* hexagonal SiC [P63mc, #186], 1/3[1-100](0001) slip, 6H, glide-set plane, in-plane biaxial tension, ε = +2%: PBEsol on r2SCAN geometries (remark: not checked against measurements) γ_us (normal relaxation only) 2668 mJ/m², γ-surface energy at the full slip vector, atoms relaxed only perpendicular to the slip plane 2.7 mJ/m²
* cubic Au [Fm-3m, #225], 1/6[11-2](111) slip, normal strain of −3% across the plane (negative = compressive), σ_⊥ held at the resulting value and its work included: LDA on r2SCAN geometries (remark: not checked against measurements) γ_us (normal relaxation only) 153 mJ/m², γ-surface energy at the full slip vector, atoms relaxed only perpendicular to the slip plane 61.0 mJ/m²
* ZnSe [F-43m], slip by 1/2[1-10] on (111), in the shuffle set, under 3% compressive strain along the plane's normal, counting the work against that constant stress: PBEsol on r2SCAN geometries (remark: not checked against measurements) γ_us (normal relaxation only) 804 mJ/m²
* RhAl [Pm-3m], slip by [001] on (110), under 2% compressive biaxial strain in the plane: LDA on r2SCAN geometries (remark: not checked against measurements) γ_us (normal relaxation only) 1546 mJ/m²
* hexagonal Ru [P63/mmc, #194], 1/3[2-1-10](0001) slip: PBEsol on r2SCAN geometries (remark: not checked against measurements) γ_us (normal relaxation only) 1613 mJ/m²
* CdTe [F-43m], slip by 1/2[1-10] on (111), in the shuffle set, under 2% tensile biaxial strain in the plane: LDA on r2SCAN geometries (remark: not checked against measurements) unstable stacking energy, atoms relaxed laterally as well as along the fault normal 441 mJ/m²
* ZnS [F-43m], slip by 1/2[1-10] on (111), in the shuffle set, under 2% compressive biaxial strain in the plane: LDA on r2SCAN geometries (remark: not checked against measurements) unstable stacking energy, atoms relaxed laterally as well as along the fault normal 825 mJ/m²
* NiAl [Pm-3m], slip by 1/2[1-11] on (110), under 3% tensile strain along the plane's normal, counting the work against that constant stress: r2SCAN meta-GGA (remark: not checked against measurements; the energy rises all the way to the end) unstable stacking energy, atoms relaxed laterally as well as along the fault normal 676 mJ/m², normalised shear displacement at the peak of the γ-line, relaxed laterally and along the normal 1